Computed values

[r2SCAN ΔSCF on r2SCAN+rVV10 geometries] clean (110) surface of NiAl, surface Ni atom (bonded to 6 Al and 4 Ni, and to Si and I of the adsorbate; 0.1 Å above the adsorbate-free surface's top heavy atom) beside reacted SiI4 (split into Si (on Al and Ni) and 4 × I (on Al and Ni)), 1.08 nm⁻² coverage (remark: its lab check passed, but had no case like this; other products may be lower): core-level Ni 2p3/2 binding energy (from the Fermi level, calibrated to one measured line) = 852.86 eV, core-level Ni 2p3/2 binding-energy shift (relative to the substrate's own line) = -0.01 eV, initial-state part of the Ni 2p3/2 shift (relative to the substrate's own line) = 0.04 eV, final-state (screening) part of the Ni 2p3/2 shift (relative to the substrate's own line) = -0.05 eV
[PBEsol ΔSCF on r2SCAN+rVV10 geometries] NiSi(010) (clean surface, Pnma indexing, b = shortest axis), surface Ni atom (bonded to 3 Si, and to O of the adsorbate; level with the adsorbate-free surface's top heavy atom; one of 2 alike) beside reacted O3 (split into O (on Si) and 2 × O (on Ni and Si)), 0.89 nm⁻² coverage (remark: its lab check passed, but had no case like this; the thin slab distorts; the surface is metastable, as it has a lower form; its calibration, in a metal, may not carry over; other products may be lower): core-level Ni 2p3/2 binding energy (from the Fermi level, calibrated to one measured line) = 852.53 eV